Computed values

Crystal & Symmetry & System & Method & Remark & Surface energy σ [J/m^2] \\
\hline
(100) NpRu$_2$Si$_2$ surface & I4/mmm & 4.1 Å thin film & DFT (r2SCAN) & doubtful: it includes the strain energy of another functional's geometry & 2.3 \\
(311) L12 Pt$_3$In surface & - & 6.0 Å thin film & r²SCAN+SOC & doubtful: it includes the strain energy of another functional's geometry & 1.7 \\
(001) Cd$_2$CuP$_2$O$_8$ surface & P$\bar{1}$ & 6.5 Å thin film & r²SCAN+D3(BJ)-ATM & - & 0.5 \\
(001) Zr$_2$BN surface & Cmcm & 9.5 Å thin film & DFT-PBEsol & - & 2.8 \\